Simulation summary

At the PBEsol level, Pb$_{2}$Sn$_{2}$Te$_{3}$Se (space group Cm) shows a θ$_{D}$ from elastic constants of 207.7 K.

According to PET-MAD-S 1.6 (machine-learned potential), CaMgSe$_{2}$ (space group P4/mmm) has a θ$_{D}$ from elastic constants of 356.6 K.